Simulation summary

[r²SCAN] 4H-silicon carbide, C self-interstitial adjacent to a Sc-on-Si substitution, 4H polytype, charge state +1, point group Cs: d(C–C) at the defect = 1.263 Å, net μ_spin = 0 μ_B
[PBEsol at r²SCAN's lattice] monoclinic hafnia, C-on-O substitution adjacent to a C-on-O substitution, defect charge -1, O_4c and O_3c sites, C1 point symmetry: d(C–C) at the defect = 1.466 Å
[r²SCAN] α-aluminum oxide, C-on-Al substitution adjacent to a C-on-Al substitution, defect charge -4, C1 point symmetry: d(C–C) at the defect = 1.300 Å, net μ_spin = 0 μ_B